V6CrNi in Cmmm was studied in r2SCAN meta-GGA, where its average volume per atom equals 12.5 Å³ per atom.
Within r2SCAN shifted to the HSE06 gap, La5Si3O13 in P63/m is found to have a refractive index n (λ → ∞) of 2.42, an electronic dielectric constant of 5.84, an index of refraction at 589 nm of 1.62, a long-wavelength birefringence of 0.051, a Δn(589 nm) of 0.009 and a lowest photon energy with direct absorption coefficient α_dir ≥ 1 μm⁻¹ of 0.85 eV.
Li2MnCl6 in P21/c was studied in r2SCAN+U, where its occupation n_3d per Mn atom equals 5.0, its occupied Mn 3d band center relative to the valence band maximum equals -3.84 eV, its occupation n_3p per Cl atom equals 5.5 and its occupied Cl 3p band center relative to the valence band maximum equals -1.64 eV.
GdPdSi in Pmmn was studied in r2SCAN meta-GGA, where its orbital-resolved DOS at EF for Gd 5d (eV⁻¹ per Gd atom) equals 0.35, its orbital-resolved DOS at EF for Gd 4f (eV⁻¹ per Gd atom) equals 0.030, its orbital-resolved DOS at EF for Pd 4d (eV⁻¹ per Pd atom) equals 0.17 and its orbital-resolved DOS at EF for Si 3p (eV⁻¹ per Si atom) equals 0.33.
Within r2SCAN meta-GGA, Ba5Sb2O9(O2) in C2/c is found to have a Vzz(Sb) of 4.05 ×10²¹ V/m², a quadrupole asymmetry parameter for antimony of 0.34, a magnitude of CQ(Sb) of 53.2 MHz and a highest Sb NQR frequency of 15.6 MHz.
Eu2MgWO6 in I4/m was studied in r2SCAN meta-GGA, where its net magnetization equals 1.40 μB per atom.
Within HSE06 hybrid DFT, Zn2Sc2O5 in R3m is found to have a calculated E_gap of 4.26 eV.
BaLa2Cr2TiO9 in Cmmm was studied in HSE06 hybrid DFT, where its calculated E_gap equals 3.48 eV.
Within r2SCAN meta-GGA, MoCu5 in P4/mmm is found to have a Cu–Cu nearest-neighbor distance of 2.52 Å and a Mo–Mo nearest-neighbor distance of 2.55 Å.
ZrW6Mo5 in Immm was studied in r2SCAN meta-GGA, where its shortest W–Mo distance equals 2.70 Å and its shortest Zr–W distance equals 2.78 Å.
Within r2SCAN meta-GGA, HfZn2 in P63/mmc is found to have an orbital-resolved DOS at EF for Hf 5d (eV⁻¹ per Hf atom) of 0.47 and an orbital-resolved DOS at EF for Zn 3d (eV⁻¹ per Zn atom) of 0.010.
Sn5Se5S in C2/m was studied in r2SCAN+rVV10, where its shortest Sn–Se distance equals 2.80 Å and its shortest Sn–S distance equals 2.85 Å.
Within r2SCAN meta-GGA, Pt2TaGa in P63/mmc is found to have an unscreened Drude plasma energy of 2.80 eV, a lowest bare plasma energy over all polarisations of 2.37 eV, a first (lowest) plasmon energy of 14.97 eV, a solar absorptance of an opaque sample of 53 %, a daylight transmittance of a 10 nm film of 23 % and a width of the energy range where the principal components of Re ε differ in sign of 0.00 eV.
K2CoSiO4 in Pca21 was studied in r2SCAN+U, where its occupation n_3p per K atom equals 6.0, its occupied K 3p band center relative to the valence band maximum equals -12.96 eV, its occupation n_3d per Co atom equals 7.2, its occupied Co 3d band center relative to the valence band maximum equals -2.50 eV, its occupation n_3p per Si atom equals 0.9 and its occupied Si 3p band center relative to the valence band maximum equals -4.44 eV.
Within r2SCAN+rVV10, NpSe4Br6 in P-1 is found to have a Se–Se nearest-neighbor distance of 2.32 Å and a shortest Np–Br distance of 2.73 Å.
Within r2SCAN meta-GGA, AuSnSe2 in R-3m is found to have an Im ε_inter at ħω = 3 eV of 21 and an Im ε_inter at ħω = 5 eV of 4.5.